Relaxed structures from a DFT study of AlH3I adsorbed on Al-terminated D023-ZrAl3(110)

They can include metastable forms and reference structures, such as a clean host or a free molecule. Learned potentials proposed many of the starting structures, and made any amorphous part.

A slab (Al67H3IZr18), relaxed in rev-vdW-DF2 with the first 48 atoms held:
89
Lattice="12.1265 0 0 -0.2084 12.1247 0 0 0 25" pbc="T T F"
Al 6.063 0 6
Al 0.993 1.01 6
Al 8.05 2.021 6
Al 2.979 3.031 6
Al 10.036 4.042 6
Al 4.966 5.052 6
Al -0.104 6.062 6
Al 6.952 7.073 6
Al 1.882 8.083 6
Al 8.938 9.094 6
Al 3.869 10.104 6
Al 10.925 11.114 6
Al 3.529 0.505 7.417
Zr 10.662 1.439 7.417
Zr 5.437 2.602 7.417
Al 0.444 3.537 7.417
Al 7.502 4.546 7.417
Zr 2.508 5.481 7.417
Zr 9.41 6.644 7.417
Al 4.416 7.579 7.417
Al 11.474 8.588 7.417
Zr 6.481 9.523 7.417
Zr 1.256 10.685 7.417
Al 8.389 11.62 7.417
Al 6.063 0 8.834
Al 0.993 1.01 8.834
Al 8.05 2.021 8.834
Al 2.979 3.031 8.834
Al 10.036 4.042 8.834
Al 4.966 5.052 8.834
Al -0.104 6.062 8.834
Al 6.952 7.073 8.834
Al 1.882 8.083 8.834
Al 8.938 9.094 8.834
Al 3.869 10.104 8.834
Al 10.925 11.114 8.834
Zr 3.451 0.581 10.25
Al 10.584 1.516 10.25
Al 5.515 2.525 10.25
Zr 0.522 3.46 10.25
Zr 7.423 4.623 10.25
Al 2.43 5.558 10.25
Al 9.488 6.567 10.25
Zr 4.495 7.502 10.25
Zr 11.396 8.665 10.25
Al 6.403 9.599 10.25
Al 1.334 10.608 10.25
Zr 8.467 11.543 10.25
Al 6.057 0.002 11.629
Al 8.056 2.023 11.589
Al 10.041 4.043 11.566
Al -0.094 6.066 11.586
Al 1.88 8.073 11.585
Al 3.87 10.103 11.573
Al 0.989 1.01 11.695
Al 2.963 3.02 11.707
Al 4.979 5.075 11.716
Al 6.951 7.081 11.703
Al 8.945 9.119 11.728
Al 10.898 11.1 11.723
Zr 5.455 2.607 12.949
Zr 10.648 1.456 13.049
Zr 9.437 6.65 13.037
Zr 1.248 10.656 13.032
Zr 2.537 5.45 13.105
Zr 6.456 9.546 13.074
Al 3.461 0.564 13.295
Al 7.441 4.626 13.334
Al 0.519 3.456 13.448
Al 11.402 8.657 13.43
Al 4.5 7.496 13.477
Al 8.379 11.627 13.482
Al 10.052 4.064 14.209
Al -0.085 6.061 14.24
Al 1.881 8.063 14.24
Al 3.837 10.093 14.219
Al 8.044 2.099 14.331
Al 5.943 0.058 14.419
Al 0.992 0.976 14.485
Al 6.986 7.076 14.503
Al 8.939 9.127 14.542
Al 10.89 11.116 14.537
Al 3.003 2.976 14.634
Al 4.999 4.997 14.676
Al 5.407 2.481 15.78
H 5.5 0.657 16.022
H 5.281 4.319 16.238
H 3.699 2.532 16.257
I 7.766 2.474 17.142

A slab (Al67H3IZr18), relaxed in rev-vdW-DF2 with the first 48 atoms held:
89
Lattice="12.1265 0 0 -0.2084 12.1247 0 0 0 25" pbc="T T F"
Al 6.063 0 6
Al 0.993 1.01 6
Al 8.05 2.021 6
Al 2.979 3.031 6
Al 10.036 4.042 6
Al 4.966 5.052 6
Al -0.104 6.062 6
Al 6.952 7.073 6
Al 1.882 8.083 6
Al 8.938 9.094 6
Al 3.869 10.104 6
Al 10.925 11.114 6
Al 3.529 0.505 7.417
Zr 10.662 1.439 7.417
Zr 5.437 2.602 7.417
Al 0.444 3.537 7.417
Al 7.502 4.546 7.417
Zr 2.508 5.481 7.417
Zr 9.41 6.644 7.417
Al 4.416 7.579 7.417
Al 11.474 8.588 7.417
Zr 6.481 9.523 7.417
Zr 1.256 10.685 7.417
Al 8.389 11.62 7.417
Al 6.063 0 8.834
Al 0.993 1.01 8.834
Al 8.05 2.021 8.834
Al 2.979 3.031 8.834
Al 10.036 4.042 8.834
Al 4.966 5.052 8.834
Al -0.104 6.062 8.834
Al 6.952 7.073 8.834
Al 1.882 8.083 8.834
Al 8.938 9.094 8.834
Al 3.869 10.104 8.834
Al 10.925 11.114 8.834
Zr 3.451 0.581 10.25
Al 10.584 1.516 10.25
Al 5.515 2.525 10.25
Zr 0.522 3.46 10.25
Zr 7.423 4.623 10.25
Al 2.43 5.558 10.25
Al 9.488 6.567 10.25
Zr 4.495 7.502 10.25
Zr 11.396 8.665 10.25
Al 6.403 9.599 10.25
Al 1.334 10.608 10.25
Zr 8.467 11.543 10.25
Al 8.052 2.028 11.578
Al 10.04 4.047 11.585
Al -0.103 6.059 11.587
Al 1.889 8.081 11.585
Al 3.87 10.115 11.6
Al 5.855 12.122 11.591
Al 1.01 1.022 11.722
Al 2.965 3.012 11.719
Al 4.973 5.066 11.711
Al 6.935 7.058 11.726
Al 8.945 9.114 11.716
Al 10.919 11.105 11.715
Zr 10.661 1.458 13.049
Zr 5.448 2.607 13.033
Zr 2.489 5.467 13.043
Zr 9.4 6.669 13.074
Zr 6.461 9.524 13.105
Zr 1.268 10.669 13.05
Al 7.466 4.562 13.305
Al 4.405 7.523 13.285
Al 3.501 0.525 13.433
Al 0.515 3.465 13.427
Al 11.425 8.657 13.412
Al 8.466 11.558 13.425
Al 8.08 2.056 14.228
Al 10.05 4.061 14.246
Al 12.015 6.054 14.243
Al 1.838 8.053 14.24
Al 6.102 0.147 14.307
Al 3.778 10.037 14.352
Al 1.018 1.011 14.547
Al 2.989 3.008 14.546
Al 4.99 5.081 14.532
Al 6.988 6.935 14.548
Al 10.943 11.124 14.531
Al 9.016 9.089 14.615
H 6.325 8.671 14.9
Al 6.021 10.225 15.852
H 5.888 11.927 16.069
H 4.367 9.922 16.157
I 7.856 9.541 17.548

A slab (Al67H3IZr18), relaxed in rev-vdW-DF2 with the first 48 atoms held:
89
Lattice="12.1265 0 0 -0.2084 12.1247 0 0 0 25" pbc="T T F"
Al 6.063 0 6
Al 0.993 1.01 6
Al 8.05 2.021 6
Al 2.979 3.031 6
Al 10.036 4.042 6
Al 4.966 5.052 6
Al -0.104 6.062 6
Al 6.952 7.073 6
Al 1.882 8.083 6
Al 8.938 9.094 6
Al 3.869 10.104 6
Al 10.925 11.114 6
Al 3.529 0.505 7.417
Zr 10.662 1.439 7.417
Zr 5.437 2.602 7.417
Al 0.444 3.537 7.417
Al 7.502 4.546 7.417
Zr 2.508 5.481 7.417
Zr 9.41 6.644 7.417
Al 4.416 7.579 7.417
Al 11.474 8.588 7.417
Zr 6.481 9.523 7.417
Zr 1.256 10.685 7.417
Al 8.389 11.62 7.417
Al 6.063 0 8.834
Al 0.993 1.01 8.834
Al 8.05 2.021 8.834
Al 2.979 3.031 8.834
Al 10.036 4.042 8.834
Al 4.966 5.052 8.834
Al -0.104 6.062 8.834
Al 6.952 7.073 8.834
Al 1.882 8.083 8.834
Al 8.938 9.094 8.834
Al 3.869 10.104 8.834
Al 10.925 11.114 8.834
Zr 3.451 0.581 10.25
Al 10.584 1.516 10.25
Al 5.515 2.525 10.25
Zr 0.522 3.46 10.25
Zr 7.423 4.623 10.25
Al 2.43 5.558 10.25
Al 9.488 6.567 10.25
Zr 4.495 7.502 10.25
Zr 11.396 8.665 10.25
Al 6.403 9.599 10.25
Al 1.334 10.608 10.25
Zr 8.467 11.543 10.25
Al 6.064 0.01 11.586
Al 8.037 2.018 11.585
Al 10.03 4.044 11.578
Al 12.021 6.059 11.622
Al 1.884 8.085 11.604
Al 3.871 10.107 11.575
Al 0.991 1.002 11.688
Al 2.975 3.011 11.691
Al 4.989 5.07 11.72
Al 6.959 7.073 11.697
Al 8.966 9.104 11.725
Al 10.916 11.088 11.725
Zr 2.497 5.475 12.942
Zr 10.632 1.436 13.032
Zr 6.49 9.552 13.033
Zr 5.409 2.635 13.102
Zr 9.421 6.627 13.065
Zr 1.28 10.664 13.062
Al 0.492 3.47 13.316
Al 4.486 7.522 13.293
Al 8.459 11.554 13.428
Al 3.442 0.594 13.464
Al 7.407 4.638 13.49
Al 11.491 8.573 13.479
Al 6.063 0.024 14.239
Al 8.031 2.028 14.241
Al 10.024 4.02 14.224
Al 3.901 10.127 14.218
Al -0.081 5.975 14.394
Al 1.995 8.078 14.363
Al 0.947 1.002 14.473
Al 6.944 7.116 14.494
Al 8.977 9.097 14.537
Al 10.925 11.08 14.536
Al 2.941 3.074 14.59
Al 4.878 5.132 14.686
Al 2.348 5.753 15.747
H 0.522 5.857 16.026
H 2.291 7.473 16.078
H 4.167 5.674 16.198
I 2.22 3.445 17.287

A slab (Al67H3IZr18), relaxed in rev-vdW-DF2 with the first 48 atoms held:
89
Lattice="12.1265 0 0 -0.2084 12.1247 0 0 0 25" pbc="T T F"
Al 6.063 0 6
Al 0.993 1.01 6
Al 8.05 2.021 6
Al 2.979 3.031 6
Al 10.036 4.042 6
Al 4.966 5.052 6
Al -0.104 6.062 6
Al 6.952 7.073 6
Al 1.882 8.083 6
Al 8.938 9.094 6
Al 3.869 10.104 6
Al 10.925 11.114 6
Al 3.529 0.505 7.417
Zr 10.662 1.439 7.417
Zr 5.437 2.602 7.417
Al 0.444 3.537 7.417
Al 7.502 4.546 7.417
Zr 2.508 5.481 7.417
Zr 9.41 6.644 7.417
Al 4.416 7.579 7.417
Al 11.474 8.588 7.417
Zr 6.481 9.523 7.417
Zr 1.256 10.685 7.417
Al 8.389 11.62 7.417
Al 6.063 0 8.834
Al 0.993 1.01 8.834
Al 8.05 2.021 8.834
Al 2.979 3.031 8.834
Al 10.036 4.042 8.834
Al 4.966 5.052 8.834
Al -0.104 6.062 8.834
Al 6.952 7.073 8.834
Al 1.882 8.083 8.834
Al 8.938 9.094 8.834
Al 3.869 10.104 8.834
Al 10.925 11.114 8.834
Zr 3.451 0.581 10.25
Al 10.584 1.516 10.25
Al 5.515 2.525 10.25
Zr 0.522 3.46 10.25
Zr 7.423 4.623 10.25
Al 2.43 5.558 10.25
Al 9.488 6.567 10.25
Zr 4.495 7.502 10.25
Zr 11.396 8.665 10.25
Al 6.403 9.599 10.25
Al 1.334 10.608 10.25
Zr 8.467 11.543 10.25
Al 6.067 0.009 11.585
Al 8.047 2.017 11.588
Al 10.041 4.042 11.582
Al 12.02 6.07 11.594
Al 1.89 8.08 11.598
Al 3.87 10.111 11.57
Al 1.001 1.018 11.712
Al 2.966 3.008 11.726
Al 4.979 5.07 11.72
Al 6.95 7.066 11.713
Al 8.956 9.108 11.723
Al 10.914 11.096 11.723
Zr 10.639 1.433 13.043
Zr 6.478 9.547 13.045
Zr 1.272 10.673 13.049
Zr 5.422 2.635 13.098
Zr 2.483 5.469 13.059
Zr 9.424 6.632 13.057
Al 3.493 0.514 13.302
Al 0.438 3.475 13.28
Al 4.485 7.517 13.348
Al 7.456 4.62 13.417
Al 8.458 11.553 13.425
Al 11.433 8.619 13.464
Al 6.077 0.023 14.245
Al 8.047 2.021 14.248
Al 10.011 4.027 14.24
Al 3.898 10.13 14.218
Al 11.99 6.022 14.337
Al 1.915 8.175 14.329
Al 1.013 1.033 14.532
Al 6.956 7.088 14.529
Al 3.014 2.874 14.556
Al 8.95 9.099 14.551
Al 10.93 11.106 14.55
Al 5.021 5.082 14.688
H 2.298 4.571 14.822
Al 2.615 6.136 15.798
H 2.416 7.823 16.057
H 4.156 5.596 16.326
I 0.544 5.452 17.27

A slab (Al67H3IZr18), relaxed in rev-vdW-DF2 with the first 48 atoms held:
89
Lattice="12.1265 0 0 -0.2084 12.1247 0 0 0 25" pbc="T T F"
Al 6.063 0 6
Al 0.993 1.01 6
Al 8.05 2.021 6
Al 2.979 3.031 6
Al 10.036 4.042 6
Al 4.966 5.052 6
Al -0.104 6.062 6
Al 6.952 7.073 6
Al 1.882 8.083 6
Al 8.938 9.094 6
Al 3.869 10.104 6
Al 10.925 11.114 6
Al 3.529 0.505 7.417
Zr 10.662 1.439 7.417
Zr 5.437 2.602 7.417
Al 0.444 3.537 7.417
Al 7.502 4.546 7.417
Zr 2.508 5.481 7.417
Zr 9.41 6.644 7.417
Al 4.416 7.579 7.417
Al 11.474 8.588 7.417
Zr 6.481 9.523 7.417
Zr 1.256 10.685 7.417
Al 8.389 11.62 7.417
Al 6.063 0 8.834
Al 0.993 1.01 8.834
Al 8.05 2.021 8.834
Al 2.979 3.031 8.834
Al 10.036 4.042 8.834
Al 4.966 5.052 8.834
Al -0.104 6.062 8.834
Al 6.952 7.073 8.834
Al 1.882 8.083 8.834
Al 8.938 9.094 8.834
Al 3.869 10.104 8.834
Al 10.925 11.114 8.834
Zr 3.451 0.581 10.25
Al 10.584 1.516 10.25
Al 5.515 2.525 10.25
Zr 0.522 3.46 10.25
Zr 7.423 4.623 10.25
Al 2.43 5.558 10.25
Al 9.488 6.567 10.25
Zr 4.495 7.502 10.25
Zr 11.396 8.665 10.25
Al 6.403 9.599 10.25
Al 1.334 10.608 10.25
Zr 8.467 11.543 10.25
Al 8.049 2.018 11.582
Al 10.041 4.046 11.589
Al -0.103 6.059 11.591
Al 1.899 8.082 11.589
Al 3.877 10.121 11.582
Al 5.863 12.117 11.57
Al 1.007 1.029 11.716
Al 2.967 3.017 11.718
Al 4.976 5.056 11.714
Al 6.932 7.056 11.741
Al 8.942 9.107 11.717
Al 10.926 11.114 11.697
Zr 10.655 1.462 13.039
Zr 5.449 2.576 13.037
Zr 2.489 5.479 13.044
Zr 1.272 10.679 13.041
Zr 9.403 6.656 13.084
Zr 6.467 9.526 13.132
Al 7.473 4.526 13.326
Al 4.439 7.497 13.317
Al 8.473 11.56 13.326
Al 3.452 0.565 13.427
Al 0.51 3.475 13.411
Al 11.445 8.653 13.401
Al 6.029 0.034 14.239
Al 3.809 10.082 14.236
Al 8.063 1.987 14.301
Al 10.046 4.052 14.251
Al -0.105 6.059 14.251
Al 1.873 8.072 14.252
Al 0.991 1.025 14.543
Al 2.983 3.029 14.547
Al 4.993 5.053 14.531
Al 10.941 11.135 14.493
Al 7.004 6.908 14.562
Al 9.058 9.084 14.653
H 6.381 8.624 14.902
Al 6.835 10.138 15.98
H 8.47 9.498 16.235
I 7.474 0.562 16.992
H 6 9.565 17.211
